Computed values

crystal, space group, case, functional, remark, result
dissociation of adsorbed SiH2I2 into adsorbed SiHI2 and adsorbed H on the Si-terminated (011) surface of MnP-type RhSi (b < a < c setting) precovered with 8.8 Cl per nm², -, 1.58 nm² cell, harmonic transition-state theory on RPBE//rev-vdW-DF2, "no saddle, and the path may rise further", "300 °C reverse rate constant per site at unit coverages, log10(k/s⁻¹) 1.7"
hexagonal La2O3, P-3m1, Ir on La's site, DD-RSH-CAM, "spin-orbit coupling matters here, and is left out; less sure for a partly filled d or f shell; r2SCAN misplaces the host's 4f levels; a charge may not be stable; the host's gap may be too wide", (+2/+1) CTL above the VBM 2.32 eV; (+2/+1) CTL below the CBM 3.91 eV; (+1/0) CTL above the VBM 2.53 eV; (+1/0) CTL below the CBM 3.71 eV
TiSi2, Fddd, "Be migration by the vacancy mechanism, on Si's site, paired with a vacancy of Si, axes a < b < c", r2SCAN, this method missed its lab check, activation energy of diffusion at a fixed vacancy concentration 0.68 eV
monoclinic HfO2, P21/c, "pair made of a W-on-Hf substitution and an O vacancy defect, on the O site with 4 Hf neighbours at a mean 2.20 Å, net spin 1 μB at charge +1 and 2 μB at charge 0", HSE06, the host also self-traps holes; such values missed their lab check, PL band width W(0 K) for hole capture by the 0 state 0.48 eV